First-principles data

| Crystal | Space group | Method | Remark | E_form [eV atom⁻¹] | experiment |
|---|---|---|---|---|---|
| Pt3Au5 | #166 | PET-OMAD-S (machine-learned potential) | - | 0.04 | - |
| Al3AsSb2 | #119 | r²SCAN | - | -0.35 | - |
| Cd4Hg2S3Se3 | Cm | DFT-LDA | doubtful: it includes the strain energy of another functional's geometry | -0.45 | - |
| TaTi2C3 | #129 | GGA-PBEsol | - | -0.87 | - |
| SrMoO4 | #125 | GGA-PBEsol | - | -2.57 | SrMoO4 (I41/a): formation enthalpy -370 kcal/mol (298 K) |
| ordered AlAs0.2Sb0.8 | #160 | r²SCAN | - | -0.30 | - |
| Ba3NiO4 | #139 | GAM | - | -1.71 | - |
| Y3PtAl3Sn2 | #189 | HSE | - | -0.92 | - |